{"compound": "reduced-density amorphous InGaZnO4 (ρ = 5.24 g cm⁻³)", "system": "O atom (bonded to 1 In, 1 Ga and 1 Zn; 2.00 Å from the defect) at interstitial H (charge +1; as a hydroxyl; nearest metals Ga at 2.3 Å, Zn at 2.5 Å, In at 2.6 Å, Ga at 2.8 Å and Zn at 3.4 Å)", "method": "HSE06 on r2SCAN geometries", "remark": "such values missed their lab check; a learned potential made the glass; includes a lasting rearrangement of the glass", "quadrupole coupling C_Q of ¹⁷O [MHz]": 4.63}